Computed values

1. a-SiO2 surface at a coverage of 4.1 OH/nm², band of the antisymmetric Si-O stretch of O bonded to two Si (one mode per cell) at the reacting site before the step O-H* + O-SiMe2(NMe2)* → (O)2SiMe2* + HNMe2 (earlier: SiMe2(NMe2)2 binds at O-H and loses NMe2 as HNMe2), simulation cell of 1.5 nm²: DFT (PBEsol) (remark: not checked against measurements; one small patch, and a learned potential made the glass) out-of-plane IR intensity per cell 210 km/mol
2. amorphous In-Ga-Zn oxide (In:Ga:Zn = 3:1:1), In atom (bonded to 6 O; 3.11 Å from the defect) at an O vacancy holding two H (charge +2; as one H on metal and a hydroxyl; the missing O was bonded to 3 In and 1 Zn; nearest metals In at 2.1 Å, In at 2.2 Å, Zn at 2.7 Å, In at 2.7 Å and Zn at 2.9 Å): LAK on r²SCAN geometries (remark: such values missed their lab check, which had only other elements; a learned potential made the glass) ¹¹⁵In C_Q -138 MHz
3. Al(acac)Cl adsorbed on Al-terminated NiAl(100), acac: acetylacetonate: rev-vdW-DF2 adsorbate net charge from Bader charge analysis -2.41 e, work-function difference between the surface with and without the adsorbate, one adsorbate per 1.0 nm² 0.07 eV, harmonic ν_max of the adsorbate 3039 1/cm
4. a-InZnO (In:Zn = 1:5), In atom (bonded to 5 O at 2.02 to 2.25 Å), quenched sample no. 3, free of defects: r²SCAN with semicore states (remark: such values missed their lab check, which had only other elements; a learned potential made the glass) ¹¹⁵In C_Q -188 MHz
5. GaAs(100)-(2×2), ending in As dimers with one H each, etch step *Ga + *AsH + HF(g) + HF(g) → *Ga-F + *AsH-H + HF(g) (HF splitting its H-F bond over Ga and AsH, with a second HF as the proton's relay), cell area 1.28 nm²: RPBE//r²SCAN+rVV10 (remark: not checked against measurements) activation energy Ea, referenced to the adsorbed state 1.15 eV, energy of the TS referenced to the separated reactants 0.83 eV, Ea,rev (from the adsorbed products) 1.08 eV
6. monoclinic zirconium dioxide, Ti_Zr-F_i associate, lowest-energy structure taken separately for each charge: HSE06 hybrid DFT (remark: the supercell may bias an open shell's anisotropy; not checked against measurements) strain derivative of the defect formation energy, dE_f/dε, for biaxial tension in the (001) plane, q = -2, EF at the VBM -29 meV/%, first derivative of the defect formation energy with respect to tensile strain, [100] uniaxial stress, q = -2, Fermi level pinned at the top of the valence band -14 meV/%
7. MgAl2O4 (amorphous), reaction Mg-O + HF → Mg-F + H-O of one molecule with one Mg-O bond, one site picked for a low TS, d(Mg–O) = 1.96 Å, CN(attacked Mg) = 5 O, CN(leaving O) = 2 Al + 1 Mg, angles to the bond at O = 109°, 133°: r²SCAN+rVV10 (remark: barely checked against measurements; a learned potential made the glass; other bonds change too; probably about 0.2 eV too low, to judge by coupled cluster on molecules; the search is unsure in glasses with a metal; the attacked bond doesn't fully break) TS energy (relative to the isolated molecule and bare glass) -0.37 eV
8. a-Ta2O5 with OH coverage of 4.7 nm⁻², C atom (in C8H20N2OTa; bonded to 3 H and C; C-C 1.53 Å; one of 4 alike) of the adsorbed product of the step O-Ta(NtBu)(NEt2)2* + H2O → O-Ta(NtBu)(NEt2)(OH)* + HNEt2 (earlier: Ta(NtBu)(NEt2)3 binds at O-H and loses NEt2 as HNEt2), adsorbed at an areal density of 0.79/nm²: r²SCAN ΔSCF on r²SCAN+rVV10 geometries (remark: not checked against measurements; one small patch, and a learned potential made the glass; the surface is metastable, as it has a lower form; the product may have lower forms) core-level C 1s binding-energy shift (relative to C bonded to 3 H and C in gaseous Ta(NtBu)(NEt2)3, C-C 1.53 Å) -0.78 eV, initial-state part of the C 1s shift (relative to C bonded to 3 H and C in gaseous Ta(NtBu)(NEt2)3, C-C 1.53 Å) 0.21 eV, final-state (screening) part of the C 1s shift (relative to C bonded to 3 H and C in gaseous Ta(NtBu)(NEt2)3, C-C 1.53 Å) -0.99 eV
9. cleavage of Si3H8* into SiH3SiHSiH3* + H* on a tetragonal WSi2(112) slab terminated by Si and pre-covered by 4.8 CH3 per nm², A = 1.24 nm²: RPBE//rev-vdW-DF2 (remark: not checked against measurements; the layer rearranges into a higher form than its reference, and a lower one may exist) ΔrE for separately adsorbed species 0.90 eV
10. θ-CuAl2(101), Al/Cu-terminated, covered by an atomic F adlayer, A = 1.41 nm²: RPBE//rev-vdW-DF2 (remark: not checked against measurements) adlayer formation energy per adsorbate at 0.7/nm², with gas-phase F2 as the reference state -4.04 eV
11. one O atom on free-standing monolayer h-BN with a single B vacancy whose 3 rim atoms are replaced by O, where it lands: r²SCAN+rVV10 total magnetic moment μ_tot (spin contribution) 0.00 Bohr magnetons
12. hydroxylated monoclinic HfO2 (-111) surface with 2.3 terminal OH/nm² and 2.3 bridging OH/nm², etch step HCl(g) → Cl (on 1 Hf) + H (on 1 O), with the surface's H-O formed, and O-H parted (HCl splitting its H-Cl bond, starting over Hf and O), cell area 1.31 nm²: r²SCAN+rVV10 change in zero-point energy on adsorption, before reaction 0.06 eV, ZPE correction to the reaction energy (separated reactants → product) 0.17 eV
13. SiH2Cl2(a) → SiHCl2(a) + H(a) on Si-terminated TaSi2(10-12) predosed to a coverage of 7.9 Br atoms/nm², A = 1.53 nm²: r²SCAN+rVV10//rev-vdW-DF2 (remark: the same calculation in rev-vdW-DF2 missed its lab check on clean surfaces' barriers; the layer has a lower arrangement that the search missed; the surface itself rearranges; the layer rearranges into a higher form than its reference, and a lower one may exist; may include a further rebuilding of the surface; the barrier may be far too high, as the top wasn't joined to the reactant; no saddle, as the path falls straight to the products) energy of the highest point on the proposed path relative to the gas-phase reactant 1.27 eV
14. hydroxylated wurtzite ZnO(0001), with 5.6 bridging OH per nm², Si atom (in C6H16NSi; bonded to 2 H and N, and to O of the surface) of reacted SiH3(NiPr2) (split into C6H16NSi (on O) and H (on Zn)), coverage 0.92 per nm²: PBEsol ΔSCF on r²SCAN+rVV10 geometries (remark: its lab check passed, but had no case like this; the slab has an unscreened polarization field; the slab's own field lowers the top's lines by roughly 0.2 eV against the substrate's; other products may be lower) binding energy Eb of the silicon 2p3/2 level with respect to the vacuum level of the surface without adsorbates (calibrated to one measured line) 104.25 eV
15. wurtzite AlN with 4.17% Mg and 4.17% Ge on the cation sublattice, fully relaxed, one Al44Mg2Ge2N48 SQS, lowest unconstrained polarization switching pathway found for 48 f.u.: DFT-LDA (remark: not checked against measurements) polarization switching barrier 92.4 meV per formula unit
16. β-Si3N4(0001) with 6.0 NH2 and 6.0 NH per nm², band of the antisymmetric N-H stretch of weakly hydrogen-bonded NH2 bonded to Si (one mode per cell) at the reacting site after the step Ru(chd)(CO)3 → Ru(chd)(CO)2* + CO (chd = 1,3-cyclohexadiene), 1.5 nm² cell: r²SCAN+rVV10 (remark: such values missed their lab check in r2SCAN+rVV10; the product may have lower forms) harm. freq. 3620 1/cm, harmonic wavenumber with deuterium substituted for hydrogen 2669 1/cm
17. monoclinic gallium(III) oxide, N_O-Ga_i associate, lowest-energy structure taken separately for each charge: r2SCAN meta-GGA (remark: not checked against measurements) defect relaxation volume for q = 0 21.6 Å^3, strain derivative of the formation energy in charge state 0 under tensile biaxial strain in the (001) plane -271 meV/%, dE_f/dε (uniaxial stress ∥ [100], tensile ε > 0, q = 0) -62 meV/%
18. an As dangling bond (backed by one Al, one Ga and one In) near the interface of Al2O3 on As-terminated In0.5Ga0.5As(001), 1.0 Å into the In0.5Ga0.5As from interface 2, the lower As-terminated (001) face of In0.5Ga0.5As against Al2O3, total charge 0, reaction: As-H + HCl → As-Cl + H2: r2SCAN meta-GGA (remark: one path at one site in one model; an end point may not be fully relaxed; more than one step, with one saddle converged; not checked against measurements) energy of the transition state with respect to a lone neutral passivated site and a free HCl molecule 1.46 eV
19. short-circuited W(110)/Hf0.5Zr0.5O2(001)/W(110) capacitor with a polar Pca2_1 film, 8 cation planes thick, ordered alloy, bcc W strained to fit the film, abrupt single-domain model, polarization counted from cubic fluorite, with Mo in place of all the outermost cations and 1 O added for each outermost cation at its top interface, polarized away from the top interface: r²SCAN+rVV10 (remark: the same calculation in HSE06 missed its lab check; sensitive to spin) n-type Schottky barrier with polarisation pointing away from the interface 2.21 eV, conduction-band offset from the electrode Fermi level (P toward the interface) 2.04 eV, hole barrier Φh at the interface with negative bound polarization charge 2.42 eV, Φp (P pointing toward the interface) 2.59 eV
20. bilayer of GaSe-type GaInS2 (S-In-Ga-S from the bottom) on GaSe-type GaInS2 (S-Ga-In-S from the bottom) sliding from AbbA BaaB to AbbA CbbC stacking, stacking notation starts at the bottom, capitals mark anions: optB86b-vdW (remark: not checked against measurements) cell parameter a (kept at the isolated-layer value) 3.724 angstrom, peak interlayer shear stress (out of AbbA BaaB stacking) 287 MPa
21. amorphous phase of In-Ga-Zn-O with 1:3:2 cation stoichiometry, Ga atom (neighbours O at 1.86, 1.87 and 1.89 Å; H at 1.60 Å; nearest metal Zn at 2.92 Å; 1.6 Å from the defect) at an O vacancy holding one H (charge -1; as H on metal; the missing O was bonded to 2 Ga and 2 Zn; nearest metals Ga at 1.8 Å, Zn at 2.2 Å, Ga at 2.4 Å, Zn at 3.3 Å and Ga at 3.6 Å): HSE06 on r²SCAN geometries (remark: such values missed their lab check; a learned potential made the glass; metals trap two of the electrons, and in HSE06 such forms are almost never as stable as charge +1) quadrupole interaction constant C_Q of the ⁷¹Ga nucleus 14.9 MHz, ηQ 0.54
22. Ni(tmeda)Cl2* + Zn* → Ni(tmeda)Cl* + ZnCl* on the Ni(111) surface, tmeda: tetramethylethylenediamine: harmonic transition-state theory on RPBE//rev-vdW-DF2 (remark: only an estimate, as no saddle converged) log10 of the forward rate constant in s⁻¹ at 200 °C, per site at unit coverages 5.7, log10 of the forward rate constant in s⁻¹ at 300 °C, per site at unit coverages 6.8, log10 of the forward rate constant in s⁻¹ at 400 °C, per site at unit coverages 7.6, log10 of the reverse reaction rate per site in s⁻¹ at unit coverages and 300 °C -4.3
23. cubic purple plague (Fm-3m), Ru_Au center, Δμi ≤ 0 and vacancy E_f ≥ 0 as the only bounds on the rich limits, no limits from other compounds: r2SCAN meta-GGA (remark: not checked against measurements) heat of solution of bulk ruthenium at the Au-rich limit 0.33 eV, heat of solution of bulk ruthenium at the Al-rich limit -1.12 eV
24. gas-phase formation of RuO(OH)2F2 and HF from RuO(OH)F3 and H2O by protonolysis: ωB97X-D3(BJ) reacting Ru-F bond length in reactant 1 1.86 angstrom, MBO(Ru–F) for the reacting bond in the first reactant 0.79, net charge on the Ru atom in reactant 1 by Hirshfeld partitioning 0.97 e, H–O bond length (reacting bond, second reactant) 0.96 angstrom, second-reactant Mayer bond order for the H–O bond that undergoes reaction 1.00
25. surface-fluorinated α-Al2O3(0001), 10.2 F nm⁻², ligand transfer F* + HI → I* + HF, which hands I to a top Al atom (originally bonded to 2 O and 2 F), cell area 1.37 nm²: RPBE//r²SCAN+rVV10 (remark: r2SCAN+rVV10 missed its lab check on barriers; a lower path may exist; the starting site has a lower form) activation energy Ea, referenced to the adsorbed state 0.45 eV, energy of the TS referenced to the separated reactants 0.71 eV, Ea,rev (from the adsorbed products) 0.08 eV
26. amorphous In-Ga oxide (In:Ga = 2:1), In atom (bonded to 6 O at 2.07 to 2.65 Å), defect-free, quenched sample 5: LAK on r²SCAN geometries (remark: such values missed their lab check, which had only other elements; a learned potential made the glass) ¹¹⁵In C_Q 318 MHz
27. cubic cobalt disilicide (Fm-3m), In randomly substituted for Si, 2.9 defects per 100 lattice sites, i.e. 4% of the Si sublattice, static lattice, directionally averaged: LDA + Kubo-Greenwood on PBEsol geometries residual resistivity ρ0 10.4 uOhm cm, concentration-normalised residual resistivity of the defects 3.6 μΩ cm per % of sites
28. first-order saddle point on the gas-phase ligand-exchange pathway from RhCl(CO)2 + GeH4 to RhH(CO)2 + GeH3Cl, step 2 of the 2-step singlet mechanism: ωB97X-D3(BJ) Ge-Cl internuclear distance for the bond formed in going from reactants to products 2.33 angstrom, Mayer bond index of the Ge-Cl bond that the reaction creates 0.64
29. H_i in a-In-Hf-O (In:Hf = 5:1): r2SCAN meta-GGA (remark: a learned potential made the glass; probably too shallow; leaves out levels buried in the valence band) standard deviation across sites of the occupied Kohn–Sham hydrogen level, in the -1 charge state 0.16 eV
30. clean Mo(110), F atom (bonded to Ti, and to Mo of the surface; one of 3 alike) of intact adsorbed TiF4, adsorbed at an areal density of 0.89/nm²: r²SCAN+rVV10 bond distance R(F–Ti) 1.95 angstrom, F(adsorbate)-Mo(surface) bond distance 2.12 angstrom, height z (z = 0 at the top heavy atom of the adsorbate-free surface) 2.2 angstrom
31. a-InGaZnO4 with OH coverage of 6.9 nm⁻², O atom (in ClH2OSi; bonded to H and Si; donating an H bond to O) of the adsorbed product of the step O-SiHCl2* + H2O → O-SiHCl(OH)* + HCl (earlier: SiHCl3 binds at O-H and loses Cl as HCl), adsorbed at an areal density of 0.86/nm²: PBEsol ΔSCF on r²SCAN+rVV10 geometries (remark: not checked against measurements; one small patch, and a learned potential made the glass; the surface is metastable, as it has a lower form; the product may have lower forms) O 1s core-level shift with respect to O bound to 2 H atoms in gaseous H2O -3.30 eV
32. clean TiN(100), C atom (bonded to 3 H and N; one of 2 alike) of intact adsorbed SiH3(NMe2), adsorbed at an areal density of 0.86/nm²: r²SCAN ΔSCF on r²SCAN+rVV10 geometries (remark: its lab check passed, but had no case like this; the hole is probably overscreened in this small cell) EB(C 1s) (EF = 0, calibrated to one experimental line) 286.73 eV